PBEsol ΔSCF on r²SCAN+rVV10 geometries predicts that an O atom (bonded to H and Si, and to Cu of the surface) of intact adsorbed SiMe3(OH) on uncovered (111) face of copper (adsorbed at an areal density of 1.14/nm²) (remark: not checked against measurements) has a core-level O 1s binding-energy shift (relative to O bonded to H and Si in gaseous SiMe3(OH), after adding the adsorbate-free surface's work function) of -0.90 eV.

HSE06 ΔSCF on r²SCAN geometries predicts that an O atom (neighbours Ga at 2.09 Å (which has 5 O), In at 2.18 Å (5 O), In at 2.18 Å (6 O), Zn at 2.29 Å (4 O), In at 2.29 Å (6 O)) in a-InGaZnO (In:Ga:Zn = 3:1:1) (quenched sample no. 7, free of defects) (remark: not checked against measurements; a learned potential made the glass) has an O 1s core-level binding energy shift relative to the O average in the defect-free film of -0.06 eV.

PBEsol ΔSCF on r²SCAN+rVV10 geometries predicts that an O atom (in C3CoO3; bonded to C) of reacted Co(CO)3(NO) (split into C3CoO3 (on Si and Ti), N (on Si and Ti) and O (on Si and Ti)) on clean C54-TiSi₂(001) slab (adsorbed at an areal density of 0.64/nm²) (remark: not checked against measurements; the thin slab distorts; the surface is metastable, as it has a lower form; other products may be lower) has a BE(O 1s) + Φ(adsorbate-free surface) − BE(O 1s, O bonded to C in Co(CO)₃(NO) gas) of -3.63 eV.

PBEsol ΔSCF on r²SCAN+rVV10 geometries gives an O atom (bonded to H and C, and to Si of the surface) of intact adsorbed EtOH on Si(111)-2×2 with adatoms plus rest atoms, clean (adsorbed at an areal density of 0.65/nm²) (remark: not checked against measurements; the real surface's full reconstruction is left out) a core-level O 1s binding-energy shift relative to O bonded to H and C in gaseous EtOH of 0.65 eV.

HSE06 ΔSCF on r²SCAN geometries predicts that an O atom (neighbours Zn at 1.95 Å (which has 3 O), Zn at 1.96 Å (4 O), Zn at 1.98 Å (5 O), Zn at 1.99 Å (4 O); 2.65 Å from the defect) at an O vacancy (charge 0; the missing O was bonded to 1 Ga and 3 Zn; nearest metals Zn at 1.4 Å, Ga at 1.7 Å, Zn at 1.9 Å, Zn at 2.4 Å and Zn at 3.4 Å) in amorphous Ga-Zn oxide (Ga:Zn = 1:2) (remark: not checked against measurements; a learned potential made the glass) has an O 1s core-level binding energy shift relative to the O average in the defect-free film of -0.62 eV.

HSE06 ΔSCF gives an O atom (bonded to 2 Si at 1.61 to 1.63 Å with an angle of 140°; 1.6 Å from the defect's centre; 2.9 Å into the amorphous SiO2 from the interface) at a Si dangling bond (backed by three O) (charge 0; spin moment 1 μB; 3.3 Å into the amorphous SiO2 from the interface) in a stack of SiO₂/Si(001) interface at a compressive biaxial strain of 1.5% (remark: atoms' shifts narrowly missed their lab check; one small model of the interface; the mean of any spin-split line) an O 1s core-level shift (CLS) referenced to the same atom in the defect-free cell of -0.12 eV.

r²SCAN ΔSCF gives an O atom (neighbours In at 2.12 Å (which has 6 O), In at 2.19 Å (5 O), In at 2.23 Å (6 O), In at 2.23 Å (5 O); 2.9 Å from the defect) at an O vacancy holding one H (charge +1; as H on metal; the missing O was bonded to 3 In; nearest metals In at 2.0 Å, In at 2.0 Å, In at 2.2 Å, Zn at 3.3 Å and In at 3.6 Å) in amorphous In-Zn oxide (In:Zn = 5:1) (remark: not checked against measurements; a learned potential made the glass; without the cell's charged background, about 0.2 eV higher per unit of positive charge) an O 1s core-level binding energy shift relative to the O average in the defect-free film of 0.23 eV.

HSE06 ΔSCF on r²SCAN geometries predicts that an O atom (neighbours Ga at 1.81 Å (which has 3 O), Zn at 1.97 Å (4 O), In at 2.09 Å (6 O); 1.98 Å from the defect) at an O vacancy holding one H (charge -1; as H on metal; the missing O was bonded to 1 In, 1 Ga and 1 Zn; nearest metals Zn at 1.5 Å, In at 2.1 Å, Ga at 2.5 Å, Zn at 3.3 Å and Zn at 3.4 Å) in a-InGaZnO (In:Ga:Zn = 5:1:3) (remark: not checked against measurements; a learned potential made the glass; it may ionize in a larger cell; metals trap two of the electrons, and in HSE06 such forms are almost never as stable as charge +1; without the cell's charged background, about 0.2 eV higher per unit of positive charge) has an O 1s core-level binding energy shift relative to the O average in the defect-free film of -0.98 eV.